Simulation summary

[r²SCAN] monoclinic Zn5STe4 (space group Cm): lattice parameter along the a axis = 7.291 Å, lattice parameter b = 21.16 Å, lattice parameter c = 4.226 Å